Simulation summary

compound & space group & case & method & remark & result \\
\hline
the reaction SiH2I2* → SiH2I* + I* on Ni-terminated δ-Ni2Si(100) (axes b < a < c) precovered with 22.9 Ni per nm² & - & 1.05 nm² cell & optB88-vdW//rev-vdW-DF2 & the same calculation in rev-vdW-DF2 missed its lab check on clean surfaces' barriers; it may split as it lands; the saddle is mainly another motion than the bond's breaking; further bonds break past the saddle & activation barrier relative to the adsorbed reactant 0.07 eV \\
clean α-Al$_{2}$O$_{3}$(0001) & - & Ti atom (bonded to 4 Br, and to 3 O of the surface) of intact adsorbed TiBr4, coverage = 0.73/nm2 & r2SCAN ΔSCF on r2SCAN+rVV10 geometries & not checked against measurements; partly dissociated, with a bond stretched by over 18%; less sure for a transition metal in a compound & Ti 2p3/2 initial-state shift vs. Ti bound to 4 Br in TiBr$_{4}$(g) 0.45 eV \\
MoO$_{2}$Cl$_{2}$* + SiCl$_{3}$* -> MoO$_{2}$Cl* + SiCl$_{4}$* on Si-terminated Mo$_{5}$Si$_{3}$ (110) & - & - & rev-vdW-DF2 & this method missed its lab check & energy barrier measured from the isolated adsorbed reactants 1.09 eV \\
a-InZnO (In:Zn = 1:2) & - & O atom (bonded to 2 In and 2 Zn at 2.02 to 2.46 Å), quenched structure 5, no defects & r2SCAN with semicore states & such values missed their lab check; a learned potential made the glass & ¹⁷O quadrupolar coupling constant C_Q -2.28 MHz \\
aqueous cleavage of the Si-Si bond of SiH(OH)-Si on an edge of a ten-atom cage cut from silicon and capped with H, as on a (100) face (a cluster model of silicon) by acid hydrolysis with H3O⁺ & - & 3 additional explicit water molecules, 1 M etchant, direct pathway without adduct formation & r2SCAN-D4/SMD//B3LYP-D4 & this method missed its lab check; probably too high, as the hydronium must stay beside the bond & largest free energy barrier at 25 °C measured from the reactants or any preceding minimum 133.0 kJ mol⁻¹; log10 of the Eyring rate constant per bond (s⁻¹) at 25 °C and 1 M etchant -10.5 \\
gas-phase reaction Ru(tmm)(CO)2 + HOSiH2OSiH2OH → RuH(OSiH2OSiH2OH)(tmm)(CO)2 & - & second reactant: a molecular model of a pair of neighbouring silanols; surface modeled: silica; tmm: trimethylenemethane & r2SCAN-D4//ωB97X-D3(BJ) & not checked against measurements; a proton relay through the neighboring OH wasn't searched, and can be far lower & Δ‡H at 298 K (triplet PES, referenced to separated reactants) 159.9 kJ mol⁻¹ \\
m-HfO$_{2}$(-111) fluorinated to 18.3 F per nm² & - & etch step HCl(g) → Cl (on 1 Hf) + H (on 1 O), with the surface's Hf-F and Hf-F formed, and O-Hf and Hf-F parted (HCl splitting its H-Cl bond, starting over Hf and O), periodic surface cell, 1.31 nm² in area & r2SCAN+rVV10 & the surface is metastable, as it has a lower form & ΔZPE of adsorption before reaction 0.06 eV; zero-point contribution to the reaction energy, referenced to the separated reactants and taken to the product 0.14 eV \\
cubic Y2O3 & Ia-3 & vacancy of Y next to interstitial H, charge -1, spin 1/2, on the Y site with 6 O at a mean 2.28 Å, about C1 symmetry, nucleus: Y with 6 O at 2.19 to 2.31 Å, 2.29 Å from the atom with the most spin & HSE06 & this charge is never the stable one; the isotropic part lacks core polarization & isotropic hyperfine constant a of yttrium-89 7.62 MHz; A$_{dip}$(⁸⁹Y) (A∥ = A$_{iso}$ + 2A_dip) 0.18 MHz \\
single Mg atom adsorbed at an A-type, square-microfaceted step of Ru(0001) & - & - & transition-state theory on PBEsol & the same calculation in r2SCAN+rVV10 missed its lab check on barriers & per-path rate constant for hopping along the foot of the step at 25 °C 6.3e+07 s⁻¹; per-path rate constant for hopping along the foot of the step at 100 °C 5.9e+08 s⁻¹; per-path rate constant for hopping along the foot of the step at 250 °C 7.5e+09 s⁻¹; per-path rate constant for hopping along the foot of the step at 400 °C 3.1e+10 s⁻¹ \\
hexagonal La2O3 & P-3m1 & C on La's site, net spin 3 μB at charge +4 and 2 μB at charge +3, in a metastable form at charge +3 & r2SCAN & it has rearranged away from the named sites; the same atoms are lower as another defect; the spin is unsure; one charge would lose its carrier to a band; the host itself traps this carrier about as well; this method missed its lab check & (4+/3+) defect level above the top of the valence band -0.20 eV; (4+/3+) defect level below the bottom of the conduction band 4.43 eV \\
a-GaZnO (Ga:Zn = 1:2) & - & Ga atom (bonded to 5 O at 1.83 to 2.24 Å), quenched structure 4, no defects & r2SCAN with semicore states & such values missed their lab check; a learned potential made the glass & ⁷¹Ga C_Q 23.1 MHz \\
clean Pt(111) & - & ordered monolayer of the phosphonic acid C6H7O3P (R-PO(OH)2 → RPO3* + H2, R = phenyl), packing density 3.75 molecules/nm², 1 per supercell & optB88-vdW on rev-vdW-DF2 geometries & this kind of calculation missed its lab check; such changes were mostly too negative; noisy by about 0.05 eV & work function shift ΔΦ on coating -1.66 eV \\